DFT results

A surface Ir atom (bonded to 9 Ir, and to F of the adsorbate; level with the adsorbate-free surface's top heavy atom; one of 3 alike) beside reacted SF6 (split into F3S (on Ir) and 3 × F (on Ir)) on pristine Ir(111) (adsorbate coverage of 0.98 per nm²) was studied in r2SCAN ΔSCF on r2SCAN+rVV10 geometries (remark: its lab check passed, but had no case like this; other products may be lower), where its Ir 4f7/2 core-level binding energy (CLBE, Fermi-level reference, aligned to one measured peak) equals 60.88 eV, its Ir 4f7/2 binding energy shift relative to the substrate peak equals 0.07 eV, its initial-state component of the Ir 4f7/2 binding energy shift with respect to the substrate line equals 0.07 eV and its screening component of the substrate-referenced iridium 4f7/2 binding-energy shift equals 0.00 eV.